Simulation summary

crystal & case & theory & Bader charge of Hf (ground state) [e] & Bader charge of Hf (with the core hole, counting its charge) [e] \\
\hline
hydroxylated monoclinic HfO2(001), with 7.6 bridging OH per nm² & surface Hf atom (bonded to 6 O, and to O of the adsorbate; 1.1 Å below the adsorbate-free surface's top heavy atom) beside intact adsorbed MeOH, coverage 0.95 per nm² & r2SCAN on r2SCAN+rVV10 geometries & 2.64 & 2.79 \\